Relaxed structures from a DFT study of interstitial H in amorphous In-Sn oxide (In:Sn = 9:1)

They can include metastable forms and reference structures, such as a clean host or a free molecule. Learned potentials proposed many of the starting structures, and made any amorphous part.

A periodic cell (HIn54O93Sn6, charge +1), relaxed in r2SCAN:
154
Lattice="12.5936 0 0 0 12.5936 0 0 0 12.5936" pbc="T T T"
In 4.925 8.952 0.013
In 7.307 11.994 0.144
O 8.194 4.419 0.18
O 0.085 7.114 0.309
O 6.359 7.275 0.337
O 5.155 2.491 0.364
In 9.947 2.954 0.391
O 1.708 3.283 0.397
O 9.246 11.344 0.57
O 11.284 1.322 0.716
In 10.548 6.488 0.781
O 3.278 7.855 0.928
In 8.016 8.409 0.928
In 2.444 11.922 0.923
In 0.461 4.845 1.124
In 12.464 9.092 1.064
O 1.139 0.812 1.637
O 10.29 8.724 1.629
In 3.936 5.772 1.766
O 1.576 10.14 1.774
O 4.986 9.813 2.038
O 8.87 6.602 2.113
O 11.642 11.115 2.09
O 6.519 12.389 2.086
O 7.228 2.6 2.196
In 5.349 1.653 2.318
In 7.81 4.747 2.32
O 9.714 3.595 2.391
O 1.918 5.584 2.385
O 7.816 9.828 2.443
Sn 9.691 10.652 2.437
O 3.55 0.495 2.496
In 2.204 2.512 2.467
O 11.724 5.871 2.51
O 0.14 3.113 2.637
O 3.998 3.641 2.677
In 3.186 9.029 2.719
In 11.908 0.998 2.79
O 5.91 5.63 2.88
O 12.523 8.379 3.316
Sn 6.194 10.792 3.318
O 9.624 12.529 3.336
O 3.94 7.217 3.405
In 8.684 2.024 3.545
In 10.345 7.652 3.523
In 0.328 10.442 3.734
In 11.268 4.211 3.783
In 0.931 6.571 3.899
Sn 5.804 7.31 4.117
O 0.452 12.51 4.229
O 9.977 9.655 4.293
O 2.446 10.262 4.29
O 10.739 2.204 4.385
In 3.022 12.362 4.431
O 5.338 2.096 4.478
In 5.304 4.188 4.496
O 7.602 4.166 4.467
O 2.474 1.978 4.616
O 5.621 9.22 4.587
H 3.406 2.279 4.709
O 7.769 7.317 4.668
O 5.087 11.902 4.74
O 10.504 6.053 4.813
O 7.505 10.902 5.009
O 0.345 4.76 5.065
In 9.312 11.85 5.348
O 2.036 7.455 5.439
O 8.434 1.333 5.567
In 8.652 5.543 5.65
O 5.26 6.252 5.726
In 8.277 9.012 5.835
In 6.334 1.078 5.907
O 0.036 10.217 5.905
O 3.687 4.098 5.971
In 1.568 3.269 6.098
In 2.064 9.444 6.268
In 0.19 12.418 6.348
Sn 10.336 2.12 6.411
In 5.609 10.49 6.405
O 2.302 12.136 6.39
O 10.738 0.119 6.526
O 10.129 4.111 6.461
In 3.162 6.13 6.567
O 12.417 2.126 6.797
In 11.884 5.317 6.879
O 9.601 7.689 6.901
O 9.559 10.411 6.937
In 11.272 9.046 7.013
O 3.897 9.762 7.136
O 12.339 7.273 7.263
O 6.347 12.202 7.307
O 1.563 5.007 7.443
O 6.776 8.918 7.367
O 7.714 5.742 7.486
O 6.149 2.426 7.604
In 5.93 6.99 7.667
O 2.383 2.325 7.819
In 4.251 3.204 7.991
In 2.552 0.273 8.31
O 3.887 7.162 8.283
O 1.551 9.177 8.293
O 9.972 1.886 8.41
O 5.269 5.015 8.399
O 0.436 12.464 8.537
O 11.954 4.255 8.777
In 8.903 7.104 8.766
In 7.148 4.175 8.868
In 9.811 11.175 8.862
In 11.994 1.686 8.999
In 6.364 0.646 9.096
In 3.527 9.22 9.148
O 11.496 9.861 9.065
In 0.562 7.518 9.165
O 4.298 0.875 9.311
In 1.43 4.132 9.368
O 8.936 9.296 9.63
O 8.196 12.279 9.572
O 6.907 7.361 9.724
O 2.673 11.282 9.736
O 11.018 6.924 9.771
O 5.184 10.506 9.758
O 7.442 2.393 9.947
O 8.763 5.264 9.917
O 3.442 3.828 9.955
In 6.914 9.484 10.008
In 0.64 10.731 10.079
In 4.322 5.836 10.24
O 1.605 6.052 10.24
Sn 9.172 1.349 10.27
O 10.729 12.585 10.336
O 0.729 2.407 10.364
In 10.76 4.809 10.357
In 10.566 8.664 10.817
O 1.085 8.775 10.829
O 10.388 2.798 10.911
O 6.1 4.637 10.882
O 4.028 7.931 10.854
Sn 4.163 12.11 10.909
O 6.025 0.202 11.294
In 7.455 6.098 11.528
O 0.583 12.016 11.836
O 2.987 0.915 11.95
In 3.53 3.151 11.934
In 2.098 7.284 11.917
In 6.885 2.891 12.021
O 9.207 7.418 11.983
O 11.531 9.951 11.983
O 6.917 9.877 12.144
O 8.444 1.386 12.248
In 0.775 1.501 12.215
O 3.567 5.351 12.309
O 3.796 10.806 12.37
In 11.105 11.962 12.415
O 11.265 4.72 12.472

A periodic cell (HIn54O93Sn6, charge +1), relaxed in HSE06:
154
Lattice="12.5936 0 0 0 12.5936 0 0 0 12.5936" pbc="T T T"
In 4.918 8.921 0.001
O 8.216 4.402 0.204
In 7.294 12.01 0.158
O 0.001 7.235 0.33
O 6.412 7.317 0.279
O 5.213 2.389 0.351
In 9.965 2.94 0.387
O 1.738 3.204 0.412
O 11.288 1.306 0.729
O 9.219 11.425 0.651
In 10.592 6.469 0.809
O 3.242 7.84 0.86
In 8.067 8.45 0.884
In 2.479 11.877 0.945
In 12.347 9.155 1.149
In 0.473 4.718 1.165
O 1.148 0.75 1.601
O 10.182 8.76 1.701
In 3.919 5.722 1.788
O 1.553 10.119 1.776
O 4.931 9.824 2.015
O 8.893 6.562 2.095
O 6.48 12.367 2.075
O 11.601 11.107 2.179
In 5.376 1.635 2.34
O 7.246 2.582 2.252
In 7.845 4.718 2.342
O 9.739 3.554 2.388
O 1.895 5.617 2.35
O 7.778 9.825 2.446
O 3.542 0.508 2.502
In 2.234 2.433 2.471
O 11.764 5.791 2.499
Sn 9.639 10.676 2.491
O 0.179 3.06 2.666
O 4.003 3.617 2.679
In 3.162 8.996 2.689
In 11.945 0.97 2.773
O 5.944 5.613 2.861
O 3.999 7.218 3.333
O 12.43 8.379 3.335
Sn 6.16 10.766 3.301
O 9.553 12.519 3.401
In 8.721 1.99 3.551
In 10.184 7.667 3.56
In 11.276 4.183 3.796
In 0.319 10.42 3.773
In 0.84 6.566 3.851
Sn 5.848 7.288 4.086
O 0.447 12.492 4.215
O 9.912 9.659 4.34
O 2.43 10.233 4.282
O 10.752 2.198 4.391
In 3.029 12.337 4.426
O 5.346 2.106 4.497
In 5.328 4.193 4.48
O 7.613 4.18 4.484
O 2.481 2.004 4.613
O 5.634 9.184 4.566
H 3.413 2.288 4.706
O 7.815 7.33 4.653
O 5.061 11.861 4.674
O 10.475 6.037 4.769
O 7.471 10.905 5.035
O 0.345 4.75 5.083
O 2.028 7.434 5.346
In 9.258 11.871 5.409
O 8.447 1.379 5.604
In 8.658 5.534 5.67
O 5.313 6.2 5.667
In 8.257 9.03 5.857
O 0.063 10.207 5.934
In 6.366 1.215 5.969
O 3.701 4.114 5.97
In 1.591 3.264 6.119
In 2.086 9.374 6.247
O 2.27 12.292 6.339
In 0.188 12.423 6.33
Sn 10.368 2.134 6.413
In 5.609 10.539 6.365
O 10.754 0.142 6.486
O 10.159 4.119 6.464
In 3.171 6.138 6.48
O 12.434 2.147 6.809
In 11.911 5.3 6.888
O 9.582 7.717 6.923
In 11.256 9.062 7.011
O 9.547 10.435 6.97
O 3.812 10.089 7.117
O 12.318 7.272 7.221
O 6.733 8.944 7.33
O 6.27 12.296 7.285
O 1.617 5.026 7.47
O 7.7 5.738 7.495
O 6.112 2.541 7.647
In 5.942 7 7.646
O 2.411 2.344 7.849
In 4.221 3.313 8.004
O 3.923 7.367 7.979
In 2.61 0.253 8.267
O 1.603 9.103 8.274
O 10.034 1.91 8.411
O 5.201 5.128 8.51
O 0.482 12.472 8.517
O 12 4.302 8.794
In 8.926 7.11 8.787
In 7.113 4.222 8.906
In 9.787 11.145 8.912
In 12.039 1.667 8.981
In 3.596 9.23 9.04
O 11.504 9.897 9.033
In 6.35 0.668 9.115
In 0.603 7.452 9.084
O 4.297 0.82 9.338
In 1.453 4.14 9.404
O 8.203 12.338 9.495
O 11.024 6.902 9.722
O 6.952 7.368 9.718
O 8.982 9.288 9.703
O 2.684 11.251 9.707
O 5.205 10.425 9.788
O 7.435 2.407 9.936
O 8.785 5.267 9.914
O 3.447 3.808 10.018
In 0.655 10.753 10.006
In 6.957 9.456 10.063
Sn 9.173 1.379 10.235
O 10.693 0.001 10.33
O 1.612 6.069 10.29
O 0.695 2.427 10.384
In 10.778 4.805 10.359
In 4.356 5.785 10.429
O 3.958 7.876 10.794
In 10.731 8.625 10.803
O 0.819 8.761 10.765
O 10.356 2.824 10.918
O 6.174 4.649 10.91
Sn 4.166 12.045 10.894
O 6.027 0.12 11.267
In 7.543 6.102 11.548
O 0.518 11.99 11.768
In 1.965 7.431 11.896
O 2.998 0.843 11.955
In 6.918 2.904 12.029
In 3.566 3.064 11.976
O 9.283 7.403 11.991
O 11.373 9.966 12.096
In 0.813 1.432 12.184
O 8.444 1.389 12.215
O 6.925 9.892 12.162
O 3.76 10.747 12.34
O 3.7 5.205 12.386
In 11.049 11.984 12.387
O 11.315 4.714 12.473

A periodic cell (HIn54O93Sn6, charge -1), relaxed in r2SCAN:
154
Lattice="12.5936 0 0 0 12.5936 0 0 0 12.5936" pbc="T T T"
In 4.884 8.981 0.104
In 7.364 11.971 0.143
O 8.231 4.282 0.175
In 10.034 2.912 0.266
O 0.217 7.003 0.292
O 5.257 2.413 0.377
O 1.744 3.329 0.413
O 6.28 7.288 0.381
O 11.376 1.263 0.576
O 9.289 11.271 0.553
In 10.665 6.693 0.722
In 0.551 9.117 0.733
O 3.118 7.937 0.949
In 7.947 8.422 0.923
In 2.75 12.098 0.961
In 0.422 4.874 1.125
O 1.252 0.855 1.587
In 3.693 5.837 1.735
O 1.847 10.439 1.713
O 10.208 8.562 1.828
O 8.699 6.531 1.859
O 11.762 11.193 2.02
O 4.938 9.839 2.106
O 6.64 12.389 2.117
In 5.462 1.635 2.328
O 9.798 3.234 2.259
In 8.042 4.626 2.377
Sn 9.868 10.52 2.368
O 3.656 0.619 2.521
In 2.168 2.579 2.533
O 0.052 3.059 2.543
O 3.978 3.783 2.52
O 11.574 5.861 2.499
O 7.88 9.824 2.473
In 11.973 0.896 2.635
O 7.229 2.697 2.617
O 1.792 5.534 2.55
O 0.8 8.534 2.897
In 3.122 8.984 2.863
O 4.236 7.136 3.248
O 9.794 12.471 3.229
Sn 6.254 10.727 3.341
In 8.82 1.701 3.41
In 9.852 7.296 3.519
O 6.349 5.295 3.6
In 0.498 10.526 3.595
In 11.247 4.09 3.72
In 0.653 6.699 3.915
O 9.414 5.132 4.1
Sn 5.952 7.184 4.246
O 0.392 12.552 4.214
O 10.178 9.852 4.288
O 2.57 10.417 4.349
In 4.872 4.032 4.415
In 3.085 0.01 4.491
O 2.307 2.039 4.548
O 5.297 2.034 4.458
O 10.612 2.246 4.542
O 5.718 9.132 4.615
O 7.961 7.419 4.694
O 5.127 11.861 4.7
O 11.404 7.265 4.873
O 0.241 4.763 5.056
O 7.534 10.853 5.093
In 9.464 11.674 5.246
O 8.382 1.041 5.44
O 2.045 7.557 5.373
In 6.321 0.947 5.818
O 0.109 10.288 5.811
O 5.18 6.521 5.931
In 1.559 3.276 6.016
In 8.966 5.643 5.99
In 8.184 9.023 6.047
O 3.661 4.237 6.054
In 11.265 8.827 6.276
In 2.026 9.541 6.308
In 0.172 12.533 6.314
In 5.497 10.425 6.382
O 2.327 12.201 6.428
Sn 10.077 2.034 6.458
O 10.68 0.051 6.606
In 3.136 6.297 6.591
O 8.773 3.569 6.713
O 12.306 2.196 6.755
H 10.558 5.013 6.803
O 9.571 7.593 6.924
O 9.714 10.245 6.894
In 12.197 5.578 6.957
O 3.905 9.45 7.117
O 5.984 12.18 7.302
O 1.603 5.061 7.417
O 12.48 7.54 7.386
O 6.136 2.353 7.477
O 7.686 5.944 7.522
O 6.721 8.988 7.545
O 2.391 2.458 7.815
In 5.913 6.999 7.831
In 4.315 3.254 8.047
In 2.586 0.438 8.309
In 7.487 3.969 8.386
O 0.45 0.013 8.509
O 10.06 1.853 8.457
O 5.541 4.882 8.541
O 3.885 7.018 8.476
O 1.609 9.384 8.469
In 9.975 11.158 8.732
O 12.011 4.275 8.815
In 12.094 1.939 8.909
In 8.921 7.147 8.889
In 6.405 0.684 8.99
In 3.574 9.216 9.203
O 4.355 1.067 9.335
In 0.342 7.902 9.343
O 8.257 12.314 9.265
In 1.48 4.281 9.407
O 11.597 9.872 9.363
O 8.922 9.35 9.581
O 5.187 10.535 9.719
O 2.771 11.454 9.693
O 7.516 2.415 9.854
O 8.752 5.217 9.896
O 10.938 7.019 9.875
O 6.899 7.373 9.852
O 3.459 3.941 10.003
In 6.909 9.517 9.999
In 0.753 10.907 9.992
O 1.359 6.228 10.15
Sn 9.218 1.263 10.232
In 4.521 5.836 10.291
O 0.85 2.466 10.355
In 10.767 4.85 10.356
O 10.645 12.414 10.389
O 10.455 2.759 10.826
O 4.083 7.96 10.909
In 10.449 8.834 10.905
Sn 4.265 12.194 10.851
O 1.208 8.982 11.134
O 6.16 0.207 11.204
O 5.957 4.672 11.27
In 7.487 6.025 11.616
In 2.188 7.175 11.799
O 0.605 12.026 11.759
O 3.078 0.981 11.924
In 6.909 2.86 11.879
In 3.607 3.196 11.993
O 9.155 7.475 11.972
O 6.921 9.894 12.145
O 8.465 1.336 12.2
In 0.834 1.505 12.182
O 3.442 5.419 12.293
O 4.006 10.924 12.349
O 11.22 4.785 12.449
O 11.438 9.763 12.353
In 11.189 11.859 12.404

A periodic cell (HIn54O93Sn6, charge -1), relaxed in HSE06:
154
Lattice="12.5936 0 0 0 12.5936 0 0 0 12.5936" pbc="T T T"
In 4.89 8.976 0.101
In 7.369 11.974 0.14
O 8.22 4.284 0.191
In 10.023 2.903 0.277
O 0.211 7.006 0.302
O 5.266 2.43 0.37
O 1.735 3.322 0.415
O 6.311 7.316 0.357
O 11.38 1.258 0.572
O 9.287 11.293 0.59
In 10.665 6.689 0.748
In 0.55 9.112 0.723
O 3.124 7.941 0.934
In 7.963 8.427 0.937
In 2.781 12.097 0.965
In 0.41 4.864 1.133
O 1.27 0.848 1.563
In 3.655 5.841 1.744
O 1.837 10.448 1.685
O 8.699 6.516 1.87
O 10.171 8.565 1.856
O 11.745 11.193 2.047
O 4.929 9.849 2.093
O 6.612 12.37 2.092
In 5.485 1.618 2.315
O 9.804 3.238 2.264
In 8.043 4.62 2.392
Sn 9.855 10.53 2.392
O 3.667 0.625 2.516
In 2.163 2.563 2.532
O 3.942 3.798 2.521
O 1.763 5.555 2.544
O 11.574 5.847 2.505
O 7.868 9.835 2.472
In 11.998 0.871 2.603
O 7.247 2.685 2.623
O 0.054 3.038 2.564
In 3.123 8.995 2.834
O 0.829 8.541 2.894
O 4.248 7.149 3.223
Sn 6.244 10.721 3.333
O 9.78 12.482 3.251
In 8.84 1.72 3.44
In 9.821 7.287 3.532
O 6.338 5.293 3.614
In 0.516 10.53 3.582
In 11.256 4.094 3.73
In 0.644 6.714 3.917
O 9.414 5.137 4.122
O 0.389 12.55 4.197
Sn 5.941 7.182 4.253
O 10.131 9.867 4.308
O 2.573 10.415 4.328
O 5.321 2.035 4.44
In 4.862 4.016 4.392
In 3.102 0.007 4.482
O 2.324 2.037 4.54
O 10.572 2.31 4.587
O 5.713 9.132 4.593
O 7.944 7.425 4.693
O 5.133 11.86 4.682
O 11.399 7.302 4.843
O 0.252 4.771 5.066
O 7.523 10.847 5.107
In 9.442 11.683 5.26
O 2.028 7.535 5.406
O 8.368 1.05 5.458
In 6.313 0.958 5.825
O 0.122 10.272 5.793
O 5.167 6.547 5.935
In 1.576 3.266 6.012
O 3.669 4.244 6.034
In 8.983 5.624 6.016
In 8.201 9.025 6.037
In 11.266 8.827 6.269
In 2.032 9.527 6.289
In 0.176 12.532 6.292
In 5.517 10.423 6.368
O 2.319 12.216 6.399
Sn 10.069 2.031 6.482
O 10.695 0.074 6.551
In 3.142 6.285 6.597
O 12.337 2.198 6.741
O 8.782 3.563 6.774
H 10.586 4.993 6.78
O 9.565 7.59 6.923
O 9.73 10.25 6.913
In 12.223 5.565 6.971
O 3.897 9.506 7.107
O 5.941 12.193 7.29
O 1.623 5.038 7.434
O 12.438 7.527 7.402
O 6.115 2.357 7.485
O 7.69 5.935 7.526
O 6.726 8.975 7.508
O 2.426 2.429 7.793
In 5.929 7.002 7.821
In 4.307 3.267 8.039
In 2.615 0.407 8.279
In 7.469 3.979 8.405
O 0.474 0.012 8.489
O 10.132 1.839 8.471
O 5.529 4.884 8.536
O 3.908 7.025 8.463
O 1.616 9.357 8.464
O 12.02 4.3 8.832
In 9.941 11.124 8.772
In 12.158 1.945 8.864
In 8.929 7.149 8.888
In 6.397 0.686 8.981
In 3.581 9.195 9.179
O 8.268 12.374 9.187
O 4.354 1.027 9.337
In 0.334 7.905 9.342
In 1.48 4.305 9.435
O 11.596 9.875 9.389
O 8.915 9.351 9.621
O 5.184 10.486 9.73
O 2.773 11.441 9.683
O 6.918 7.374 9.837
O 7.512 2.421 9.851
O 8.759 5.236 9.903
O 10.932 7.027 9.885
O 3.456 3.942 10.016
In 6.901 9.487 10.042
In 0.762 10.9 9.98
O 1.367 6.248 10.149
Sn 9.22 1.275 10.22
In 4.526 5.833 10.293
O 0.829 2.493 10.362
In 10.76 4.845 10.366
O 10.571 12.375 10.42
O 10.409 2.779 10.846
Sn 4.267 12.169 10.84
O 4.081 7.943 10.903
In 10.462 8.823 10.923
O 1.189 8.974 11.137
O 6.163 0.157 11.181
O 5.982 4.698 11.251
In 7.505 6.036 11.625
O 0.561 12.04 11.715
In 2.191 7.181 11.796
O 3.087 0.965 11.922
In 6.916 2.884 11.873
In 3.599 3.198 12.008
O 9.172 7.476 11.998
O 8.445 1.341 12.18
In 0.847 1.489 12.165
O 6.933 9.899 12.156
O 3.441 5.418 12.305
O 4.004 10.916 12.339
O 11.424 9.758 12.38
In 11.172 11.852 12.405
O 11.218 4.79 12.456

A periodic cell (In54O93Sn6), relaxed in r2SCAN:
153
Lattice="12.5936 0 0 0 12.5936 0 0 0 12.5936" pbc="T T T"
In 4.832 8.985 0.11
O 8.187 4.278 0.19
In 7.336 11.963 0.157
In 9.997 2.918 0.264
O 0.184 6.976 0.303
O 5.22 2.401 0.4
O 1.715 3.347 0.417
O 6.221 7.282 0.406
O 11.34 1.282 0.611
O 9.261 11.248 0.566
In 10.614 6.682 0.734
In 0.559 9.069 0.75
O 3.041 7.948 0.96
In 7.884 8.418 0.95
In 2.687 12.115 0.951
In 0.388 4.881 1.139
O 1.214 0.884 1.596
O 1.798 10.451 1.731
In 3.635 5.848 1.762
O 10.184 8.563 1.846
O 8.656 6.53 1.891
O 4.91 9.825 2.119
O 11.69 11.251 2.099
O 6.601 12.384 2.125
In 5.426 1.618 2.343
O 9.741 3.232 2.263
In 7.983 4.622 2.383
Sn 9.813 10.508 2.405
O 3.609 0.621 2.525
In 2.145 2.599 2.54
O 0.032 3.094 2.55
O 3.947 3.801 2.529
O 11.525 5.873 2.523
O 7.835 9.812 2.503
O 1.741 5.516 2.61
In 11.964 0.93 2.685
O 7.181 2.697 2.67
O 0.748 8.53 2.924
In 3.092 8.996 2.869
O 4.177 7.145 3.277
O 9.651 12.413 3.285
In 8.788 1.692 3.42
Sn 6.211 10.737 3.355
In 9.827 7.307 3.527
O 6.314 5.298 3.644
In 0.489 10.54 3.59
In 11.179 4.076 3.701
In 0.598 6.697 3.939
O 9.365 5.105 4.127
O 0.442 12.562 4.228
Sn 5.899 7.19 4.263
O 10.069 9.77 4.346
In 4.831 4.015 4.428
O 2.549 10.396 4.372
In 3.042 0.022 4.495
O 5.243 2.012 4.478
O 10.657 2.17 4.491
O 2.281 2.072 4.559
O 5.721 9.139 4.639
O 7.923 7.417 4.711
O 5.082 11.858 4.713
O 11.343 7.183 4.941
O 7.485 10.905 5.133
O 0.066 4.709 5.157
In 9.415 11.684 5.291
O 1.956 7.516 5.434
O 8.386 1.161 5.507
In 6.312 0.954 5.825
O 0.079 10.265 5.803
In 8.841 5.719 5.952
O 5.149 6.544 5.96
In 8.148 9.042 6.033
In 1.535 3.261 6.055
O 3.65 4.229 6.086
In 11.215 8.828 6.266
In 2.002 9.523 6.319
In 0.174 12.486 6.327
Sn 10.156 2.047 6.449
In 5.459 10.439 6.407
O 2.318 12.19 6.441
O 10.698 0.037 6.568
In 3.121 6.283 6.614
O 12.297 2.173 6.807
O 9.21 3.815 6.873
O 9.551 7.53 6.944
O 9.677 10.23 6.938
In 12.168 5.588 6.983
O 3.882 9.433 7.136
O 5.945 12.207 7.314
O 1.572 5.05 7.413
O 12.354 7.53 7.445
O 6.207 2.402 7.471
O 7.632 5.933 7.539
O 6.709 8.995 7.554
O 2.385 2.458 7.846
In 5.876 7.015 7.864
In 4.327 3.245 8.083
In 2.578 0.433 8.314
O 9.998 1.731 8.441
In 7.525 3.988 8.42
O 3.847 7.005 8.501
O 1.565 9.365 8.475
O 0.439 12.583 8.53
O 5.536 4.874 8.586
O 11.877 4.351 8.7
In 9.943 11.137 8.785
In 8.882 7.161 8.927
In 6.4 0.687 9.004
In 12.015 1.849 8.953
In 3.533 9.215 9.223
O 4.352 1.085 9.327
In 1.424 4.273 9.383
In 0.278 7.915 9.385
O 11.567 9.875 9.428
O 8.212 12.256 9.351
O 8.898 9.337 9.622
O 5.153 10.54 9.732
O 2.748 11.456 9.704
O 7.501 2.412 9.869
O 8.706 5.229 9.925
O 10.884 7.036 9.938
O 6.86 7.383 9.872
O 3.403 3.95 10.016
In 6.881 9.536 10.019
In 0.732 10.909 10.031
O 1.264 6.203 10.158
Sn 9.182 1.242 10.261
In 4.492 5.825 10.302
O 0.707 2.546 10.369
In 10.733 4.862 10.359
O 10.645 12.429 10.419
O 10.41 2.769 10.803
O 4.043 7.955 10.924
Sn 4.24 12.207 10.864
In 10.407 8.852 10.981
O 1.192 8.972 11.148
O 6.128 0.225 11.227
O 5.901 4.656 11.314
In 7.43 6.022 11.642
In 2.154 7.145 11.786
O 0.585 12.058 11.784
O 3.032 1.005 11.905
In 6.87 2.845 11.896
In 3.589 3.216 12.008
O 9.098 7.482 12.008
O 8.44 1.335 12.225
In 0.794 1.542 12.192
O 6.873 9.893 12.166
O 3.404 5.429 12.319
O 11.452 9.775 12.402
O 3.96 10.94 12.362
O 11.176 4.78 12.458
In 11.173 11.868 12.46

A periodic cell (HIn54O93Sn6, charge +1), relaxed in r2SCAN:
154
Lattice="12.5936 0 0 0 12.5936 0 0 0 12.5936" pbc="T T T"
In 4.927 8.951 0.008
O 8.194 4.463 0.15
In 7.33 11.997 0.152
O 5.143 2.495 0.338
O 0.119 7.124 0.282
O 6.355 7.269 0.342
In 9.924 2.988 0.388
O 1.71 3.263 0.442
O 9.275 11.329 0.566
O 11.251 1.328 0.651
In 10.554 6.523 0.742
O 3.282 7.864 0.934
In 8.01 8.411 0.926
In 12.499 9.098 1.046
In 2.452 11.955 0.964
In 0.449 4.847 1.117
O 10.351 8.721 1.594
O 1.076 0.784 1.715
In 3.919 5.783 1.762
O 1.599 10.152 1.777
O 5.028 9.801 2.043
O 7.225 2.654 2.122
O 8.873 6.643 2.089
O 11.686 11.092 2.098
O 6.535 12.387 2.086
In 5.361 1.66 2.284
In 7.791 4.814 2.282
O 9.7 3.642 2.373
O 1.915 5.556 2.391
O 7.853 9.83 2.435
Sn 9.733 10.634 2.436
O 3.577 0.498 2.508
In 2.152 2.502 2.545
O 11.719 5.923 2.487
O 0.04 3.133 2.559
In 11.72 1.056 2.724
O 3.97 3.607 2.69
In 3.209 9.069 2.722
O 5.87 5.611 2.9
O -0.001 8.395 3.316
Sn 6.237 10.785 3.317
O 9.7 12.515 3.33
O 3.91 7.236 3.409
In 10.432 7.637 3.487
In 8.567 2.23 3.65
In 0.38 10.478 3.712
In 11.262 4.247 3.765
In 0.975 6.579 3.907
Sn 5.768 7.295 4.141
O 0.189 0.038 4.314
O 9.998 9.6 4.27
O 2.476 10.386 4.276
H 0.943 0.788 4.374
O 5.536 2.068 4.42
O 10.673 2.26 4.404
O 7.667 4.168 4.429
O 1.996 1.732 4.534
In 5.207 4.119 4.459
In 3.203 12.485 4.518
O 5.621 9.225 4.589
O 7.727 7.284 4.671
O 10.514 6.053 4.799
O 5.179 11.913 4.79
O 0.37 4.749 5.034
O 7.548 10.891 4.988
In 9.339 11.872 5.329
O 2.055 7.486 5.452
O 8.449 1.331 5.593
In 8.674 5.556 5.656
O 5.211 6.226 5.732
In 8.309 8.988 5.782
In 6.363 1.048 5.943
O 3.659 4.048 5.946
O 0.035 10.242 5.867
In 1.604 3.175 6.026
In 2.098 9.495 6.247
Sn 10.335 2.137 6.442
In 5.657 10.459 6.43
O 2.255 12.129 6.393
O 10.136 4.133 6.496
In 0.13 12.369 6.487
O 10.678 0.107 6.65
In 3.138 6.108 6.571
O 12.393 2.104 6.841
In 11.932 5.277 6.871
O 9.61 7.658 6.874
O 9.584 10.379 6.884
In 11.29 9.019 6.989
O 3.91 9.812 7.159
O 12.35 7.249 7.25
O 6.809 8.881 7.333
O 6.382 12.171 7.344
O 1.564 4.944 7.412
O 7.69 5.732 7.474
O 6.136 2.403 7.616
In 5.914 6.981 7.656
O 2.386 2.289 7.806
In 4.239 3.186 7.982
O 1.537 9.191 8.247
In 2.557 0.251 8.327
O 3.874 7.167 8.273
O 9.949 1.948 8.437
O 5.244 5.002 8.383
O 0.438 12.476 8.609
In 8.888 7.113 8.736
O 11.964 4.251 8.794
In 9.815 11.214 8.789
In 7.134 4.176 8.867
In 11.975 1.721 9.046
O 11.495 9.884 9.031
In 6.357 0.637 9.124
In 0.572 7.526 9.151
In 3.497 9.213 9.161
O 4.292 0.854 9.336
In 1.435 4.118 9.358
O 8.928 9.326 9.585
O 8.206 12.286 9.57
O 6.907 7.378 9.707
O 11.027 6.947 9.764
O 5.17 10.484 9.782
O 2.666 11.269 9.756
O 8.757 5.285 9.898
O 7.419 2.402 9.961
O 3.44 3.805 9.957
In 6.918 9.497 10.014
In 0.628 10.732 10.109
In 4.3 5.823 10.227
O 1.643 6.054 10.2
O 10.728 0.016 10.312
Sn 9.158 1.365 10.274
In 10.75 4.83 10.344
O 0.735 2.417 10.403
In 10.537 8.697 10.782
O 1.174 8.782 10.785
O 10.368 2.823 10.914
O 6.091 4.659 10.87
O 4.046 7.914 10.854
Sn 4.157 12.092 10.934
O 6.026 0.174 11.305
In 7.444 6.126 11.5
In 3.499 3.14 11.942
In 2.119 7.27 11.909
O 11.585 9.948 11.928
O 0.579 12.03 11.854
O 2.978 0.9 11.984
In 6.882 2.919 12.035
O 9.196 7.453 11.959
O 6.93 9.877 12.149
O 8.433 1.391 12.248
In 0.762 1.503 12.262
O 3.538 5.349 12.31
O 3.79 10.803 12.405
In 11.101 11.956 12.369
O 11.262 4.748 12.455
